First-principles data

CuNiRuZn₃(115) surface (Amm2), spin polarization neglected by r2SCAN -> surface energy 1.85 J/m²
BiNb₆Sb(211) surface (Pm-3) by r2SCAN -> work function Φ 3.79 eV
GaInSe₃ (Cc) by r2SCAN+rVV10 -> computed smallest direct gap 1.79 eV
Mn₃TiVZr(01-11) surface (P-3m1) by r2SCAN -> surface energy 2.06 J/m²
Mn3Cu3GaGe (Amm2) by r2SCAN -> bulk modulus 103 GPa
B₁₈C₃Tm (Imma) by r2SCAN -> theoretical density 4.02 g/cm3, signed distance to the hull of all other phases (positive above) -27 meV/atom
MnSc₄ (I4/m), spin polarization neglected by r2SCAN -> E_form 0.15 eV atom⁻¹
CrMn₃Te₆(11-20) surface (P-31c) by r2SCAN -> surface energy 0.40 J/m²
SnO2 (I-42d) by r2SCAN+U -> net magnetization 0.00 μB per atom
alpha-AlF3 (R-3c) by diffusion Monte Carlo on cohesion (with LDA's fixed nodes, against r2SCAN) -> ΔE_coh (DMC − DFT) 0.04 eV atom⁻¹
O₅RuY₂ (C2/m) by r2SCAN -> theoretical density 5.64 g/cm3, signed distance to the hull of all other phases (positive above) 29 meV/atom, E_coh per atom 6.47 eV atom⁻¹
Co₁₀Mo₂ScTa₂Zn₅ (I4/mmm), double counting: fixed, bands: pbesol, kelvin: 600 by PBEsol+DMFT at 600 K with a fixed double counting, paramagnetic -> paramagnetic DMFT band gap 0.0 eV, DFT+DMFT mass enhancement factor 1.63, DMFT Sommerfeld coefficient per mole of formula units 105.2 mJ/(mol K²), maximum persistent local magnetic moment along one axis in the paramagnetic state (DMFT) 0.40 μ_B, highest DMFT-calculated instantaneous local moment along the quantization axis 1.75 μ_B
ordered ZnTe₀.₇₅Se₀.₂₅ (Pmn2₁) by r2SCAN -> net magnetization 0.00 μB per atom
Cu₂NiZr (Pnma) by r2SCAN -> computed bandgap 0.00 eV
CoMnO₂ (Pna2₁) by r2SCAN+U -> modulus of rigidity 30 GPa, E-modulus 83 GPa
K₂Si₄Sr (P2₁3) by r2SCAN -> E_form -0.24 eV atom⁻¹
La₂Ni₂O₁₂PbRu₂Sr (P-1) by r2SCAN (remark: the magnetic order is undecided) -> maximum atomic magnetic moment μ_max 1.63 μ_B, saturation magnetization 0.00 T, lowest energy among non-FM spin configurations, referenced to FM -22.5 meV per magnetic atom
Mn₃NTi₃ (Fd-3m) by r2SCAN -> lowest energy among non-FM spin configurations, referenced to FM -41 meV per magnetic atom
Rb6Cu4Pd5S12 (C2/m) by r2SCAN+rVV10 -> maximum atomic magnetic moment μ_max 0.38 μ_B, saturation magnetization 0.00 T, lowest energy among non-FM spin configurations, referenced to FM -15 meV per magnetic atom
N₅Sc₄Ti (I4/mmm) by r2SCAN+DMFT at 600 K with a fixed double counting -> share of the density of states projected onto magnetic ions at the poorer gap edge in dynamical mean-field theory (0 if there is no gap or a wide band sets it) 0.00 %
CoMn₂Ni₂Si (C2/m) by r2SCAN -> modulus of rigidity 99 GPa, E-modulus 245 GPa
CrO₅S (C2/c) by r2SCAN+U -> cell volume per atom 11.1 Å^3/atom
Al₃CuO₆ (R3) by r2SCAN -> E_form -2.60 eV atom⁻¹
C₄Sr₃Te (C2/m) by r2SCAN+rVV10 -> bulk modulus 45 GPa